Simulation summary

PbMnO(BO3) (Pnma) | DFT-r2SCAN | G-modulus: 32 GPa | Young's modulus E: 82 GPa
TiNbO$_4$ (Cmmm) | DFT-r2SCAN | G-modulus: 101 GPa | Young's modulus E: 264 GPa
HgTeO$_3$ (P$\bar{1}$) | DFT-r2SCAN | G-modulus: 17 GPa | Young's modulus E: 42 GPa
Pt$_3$Ag$_4$ (C2/m) | DFT-r2SCAN | G-modulus: 47 GPa | Young's modulus E: 128 GPa
GdNpTe4 (Imm2) | DFT-r2SCAN | G-modulus: 27 GPa | Young's modulus E: 68 GPa
InTi$_3$N$_2$ (P6$_3$/mmc) | DFT-r2SCAN | G-modulus: 119 GPa | Young's modulus E: 292 GPa
Rb$_2$S$_5$ (P2$_1$2$_1$2$_1$) | r²SCAN+rVV10 | G-modulus: 8 GPa | Young's modulus E: 21 GPa
Heusler Au$_2$ZrIn | DFT-r2SCAN | G-modulus: 27 GPa | Young's modulus E: 77 GPa
La$_2$Y$_2$As$_3$S (Cmmm) | DFT-r2SCAN | G-modulus: 49 GPa | Young's modulus E: 122 GPa
Ho$_4$As$_3$S (I4/mmm) | DFT-r2SCAN | G-modulus: 63 GPa | Young's modulus E: 154 GPa
Ca$_3$MoO$_6$ (P2$_1$/c) | DFT-r2SCAN | G-modulus: 67 GPa | Young's modulus E: 172 GPa
K$_2$NaAlAs$_2$ (Ibam) | DFT-r2SCAN | G-modulus: 16 GPa | Young's modulus E: 40 GPa